r2SCAN+rVV10 predicts that a SrRuO3/t-PbTiO3 (P4mm)/SrRuO3 (001) junction with SrO-terminated electrodes at zero bias (short circuit) (25 cation planes thick, ending in TiO2, cubic perovskite SrRuO3 strained to fit the film, abrupt single-domain model, at the interface that the polarization points toward) (remark: not checked against measurements) has a N_contacts/A for Ti(film)–Sr(electrode) of 26.6 per nm², a minimum Ti(film)–Sr(electrode) interatomic distance d_min of 3.43 angstrom, an average length of interfacial contacts between Ti atoms of the film and Sr atoms of the electrode of 3.43 angstrom, a N_contacts/A for Pb(film)–Sr(electrode) of 6.6 per nm², a minimum Pb(film)–Sr(electrode) interatomic distance d_min of 3.99 angstrom and an average length of interfacial contacts between Pb atoms of the film and Sr atoms of the electrode of 3.99 angstrom.

r2SCAN+rVV10 predicts that a SrRuO3/t-BaTiO3 (P4mm)/SrRuO3 (001) junction with SrO-terminated electrodes at zero bias (short circuit) (17 cation planes thick, ending in TiO2, at -0.6% biaxial strain, cubic perovskite SrRuO3 strained to fit the film, abrupt single-domain model, at the interface that the polarization points toward) (remark: not checked against measurements) has a N_contacts/A for Ti(film)–Sr(electrode) of 25.7 per nm², a minimum Ti(film)–Sr(electrode) interatomic distance d_min of 3.39 angstrom, an average length of interfacial contacts between Ti atoms of the film and Sr atoms of the electrode of 3.39 angstrom, a N_contacts/A for Ba(film)–Sr(electrode) of 6.4 per nm², a minimum Ba(film)–Sr(electrode) interatomic distance d_min of 3.99 angstrom and an average length of interfacial contacts between Ba atoms of the film and Sr atoms of the electrode of 3.99 angstrom.

r2SCAN+rVV10 gives a SrNbO3/t-PbZr0.5Ti0.5O3 (P4mm)/SrNbO3 (001) junction with SrO-terminated electrodes at zero bias (short circuit) (17 cation planes thick, ending in (Zr,Ti)O2, ordered alloy, cubic perovskite SrNbO3 strained to fit the film, abrupt single-domain model, at the interface that the polarization points away from) (remark: not checked against measurements) a N_contacts/A for Ti(film)–Sr(electrode) of 12.6 per nm², a minimum Ti(film)–Sr(electrode) interatomic distance d_min of 3.42 angstrom and an average length of interfacial contacts between Ti atoms of the film and Sr atoms of the electrode of 3.42 angstrom.

r2SCAN+rVV10 predicts that a SrVO3/t-BaTiO3 (P4mm)/SrVO3 (001) junction with SrO-terminated electrodes at zero bias (short circuit) (17 cation planes thick, ending in TiO2, cubic perovskite SrVO3 strained to fit the film, abrupt single-domain model, at the interface that the polarization points toward) (remark: not checked against measurements) has a N_contacts/A for Ti(film)–Sr(electrode) of 25.4 per nm², a minimum Ti(film)–Sr(electrode) interatomic distance d_min of 3.39 angstrom, an average length of interfacial contacts between Ti atoms of the film and Sr atoms of the electrode of 3.39 angstrom, a N_contacts/A for Ba(film)–Sr(electrode) of 6.4 per nm², a minimum Ba(film)–Sr(electrode) interatomic distance d_min of 3.94 angstrom and an average length of interfacial contacts between Ba atoms of the film and Sr atoms of the electrode of 3.94 angstrom.

r2SCAN+rVV10 gives a SrIrO3/t-PbTiO3 (P4mm)/SrIrO3 (001) junction with SrO-terminated electrodes at zero bias (short circuit) (17 cation planes thick, ending in TiO2, cubic perovskite SrIrO3 strained to fit the film, abrupt single-domain model, at the interface that the polarization points away from) (remark: not checked against measurements) a N_contacts/A for Ti(film)–Sr(electrode) of 26.6 per nm², a minimum Ti(film)–Sr(electrode) interatomic distance d_min of 3.36 angstrom, an average length of interfacial contacts between Ti atoms of the film and Sr atoms of the electrode of 3.36 angstrom, a N_contacts/A for Pb(film)–Sr(electrode) of 6.6 per nm², a minimum Pb(film)–Sr(electrode) interatomic distance d_min of 4.01 angstrom and an average length of interfacial contacts between Pb atoms of the film and Sr atoms of the electrode of 4.01 angstrom.